{"formula": "diamond cubic Si", "case": "Ge-Co pair (Ge_Si–Coᵢ), charge +1, spin 1, about C2v symmetry, nucleus: Si with 4 Si at 2.36 to 2.39 Å and 1 Co at 2.73 Å, 2.73 Å from the atom with the most spin", "xc": "PBEsol on HSE06 geometries", "remark": "the isotropic part lacks core polarization", "Fermi-contact hyperfine coupling a for silicon-29 [MHz]": -6.22, "axial component b of the ²⁹Si hyperfine tensor (A∥ = a + 2b) [MHz]": 1.13}